amorphous SiO2 with 4.1 OH per nm², H2 adsorbed on a full inhibitor layer of 2,2,6,6-tetramethyl-3,5-heptanedione (enol) (bound by Hthd + OH* → C11H19O2* + H2O; 1.4 per nm²), 1.45 nm² cell, gas at 10 Pa; transition-state theory on r2SCAN+rVV10 (remark: this method missed its lab check on layers' densities and losses; one patch of a glass that a learned potential made; the reference surface relaxed to a lower form; the slab has a lower form); log10 of the equilibrium fractional coverage by the intact molecule, ignoring reactions (250 °C): -8.6